Simulation summary

La4SbS3 in Pmmm by r2SCAN -> near-Fermi-level density of states (DOS, window half-width ≈ 0.4 eV) 0.517 states/eV per atom
Zr5FeZn4(110) surface in P4/mmm, 9.2 Å film by r2SCAN -> vacuum work function 4.07 eV